Q: What does DFT-r2SCAN give for MgCd3HgO5 (P1) (remark: doubtful: the gap is so narrow that the bands may be inverted)?
A: The electron effective mass is 0.08 electron masses.

Q: What does optB88-vdW give for monoclinic LuSbI6 (C2, monoclinic)?
A: The lowest optical phonon at the zone centre (negative if imaginary) is 35.62 cm⁻¹.

Task: estimate the DFT-HSE06 result for triclinic Na2AsPS4 (P1, triclinic) (-1% [001] uniaxial strain).
Answer: computed smallest direct gap 2.381 eV

Q: What does DFT-PBEsol give for D022 VAl3 (I4/mmm) (+1% biaxial strain in the (110) plane) (remark: without LO-TO splitting)?
A: The highest zone-center phonon is 395 cm⁻¹.